DFT results

| formula | system | method | electron affinity (EA) [eV] |
|---|---|---|---|
| ordered Ga0.5Al0.5P0.5Sb0.5 | (11-20) surface slab, film thickness ~8 Å, plane indexed on the ordered lattice | DFT-PBE | 3.88 |